DFT results

compound & system & theory & remark & result \\
\hline
a-HfO$_{2}$ slab with 6.7 surface OH per nm² & reaction Hf(NMe2)4 → HfC8H24N4(H)* (in which the surface's O-H bond parts, with what it took from the surface in brackets; Hf(NMe2)4 = tetrakis(dimethylamido)hafnium) at a full inhibitor layer of butyl(dimethylamino)dimethylsilane (bound by SiMe2(nBu)(NMe2) + H* → SiC6H15* + C2H7N; 2.5 per nm²), 1.19 nm² surface unit cell & optB88-vdW//r2SCAN+rVV10 & not checked against measurements; one patch of a glass that a learned potential made & transition-state energy relative to the separated reactants 0.32 eV; activation barrier relative to the adsorbed state 1.40 eV \\
bare W(110) & reaction [C4H10Si]H* + HfCl4 → [C4H10Si]HfCl3* + HCl at a full inhibitor layer of butylsilane (bound by SiH3(nBu) → SiC4H11* + ½ H2; 4.7 per nm²), less one molecule per cell,, 1.48 nm² cell & r2SCAN+rVV10 & not checked against measurements; the reference layer relaxed to a lower form; the top may be a constrained point on the way into the layer & transition-state energy relative to the separated reactants -0.09 eV \\